Computed values

β-Ga2O3, (100) surface plane | the study of adsorption in HSE06 (starting from r2SCAN's structures) | H2O adsorption energy (HSE06): -0.49 eV | NH3 adsorption energy (HSE06): -0.67 eV | HSE06 adsorption energy difference (H2O minus NH3): 0.18 eV
Cu2WO4 (copper tungsten oxide) (Cmc21), (100) surface plane | the study of adsorption in HSE06 (starting from r2SCAN's structures) | H2O adsorption energy (HSE06): -0.57 eV
CuMnTeO6 (C2), (001) surface | the study of adsorption in HSE06 (starting from r2SCAN's structures) | H2O adsorption energy (HSE06): -1.00 eV | NH3 adsorption energy (HSE06): -1.27 eV | HSE06 adsorption energy difference (H2O minus NH3): 0.27 eV